Compound; Symmetry; Method; Result
Be3H8Na2; C2, monoclinic; DFT-r2SCAN; ΔEf -0.2 eV atom⁻¹
I6Mg2Pb; R-3, rhombohedral; DFT-HSE06; computed electronic band gap 3.9 eV
Ga3Ta; I4/mmm, tetragonal; DFT-PBE; ΔEf -0.2 eV atom⁻¹
Ca2Lu2O5; C2/m, monoclinic; DFT-r2SCAN; mean atomic volume 13 A^3/atom
Li2MgS4Sn; Pc, monoclinic; DFT-r2SCAN; ΔEf -1.2 eV atom⁻¹
Cu2ZnSnS4; I-42m; HSE06 with spin-orbit coupling; "Eg,dir − Eg (HSE06+SOC) 0.00 eV; spin–orbit lowering of the HSE06 gap Eg 0.01 eV"
TiTaGaC; R3m; DFT-r2SCAN; "mass per unit volume 9.29 g/cm3; cohesive energy 6.47 eV atom⁻¹; density of states at the Fermi energy 0.30 per eV per atom"
HgPd4SnZn2; P4/mmm, tetragonal; DFT-r2SCAN; mean atomic volume 16 A^3/atom